Compound; System; Method; Remark; Stable charge with the Fermi level at the VBM of monolayer WS2 [e]; Stable charge with the Fermi level at the CBM of monolayer WS2 [e]
an S vacancy with added 2 H near the interface of amorphous HfO2 on monolayer WS2; 1.5 Å into the monolayer WS2 from interface 1; TASK; "one site in one model; shallow levels aren't counted; the passivant doesn't stay bonded at the defect; its depth differs with its charge"; 2; 0.00